[optB88-vdW//rev-vdW-DF2] reaction MoO2Cl2(g) + CH3OH(g) → Mo(s) + CO2(g) + 2 HCl(g) + H2O(g) (remark: this method missed its lab check, putting depositions too far uphill): electronic reaction energy = 1.56 eV, reaction free energy with each gas at 1 bar (200 °C) = 0.23 eV, reaction free energy with each gas at 1 bar (300 °C) = 0.00 eV, reaction free energy with each gas at 1 bar (400 °C) = -0.24 eV
[RPBE//rev-vdW-DF2] reaction Ru(acac)2(CO)2(g) + 2 SiH(CH3)3(g) → Ru(s) + 2 SiH3OC(CH3)(CHC(CH3)(O))(g) + 7/2 C2H4(g) + CO2(g), acac: acetylacetonate (remark: this method missed its lab check, putting depositions too far uphill): electronic reaction energy = 4.50 eV, reaction free energy with each gas at 1 bar (200 °C) = 1.73 eV, reaction free energy with each gas at 1 bar (300 °C) = 1.24 eV, reaction free energy with each gas at 1 bar (400 °C) = 0.75 eV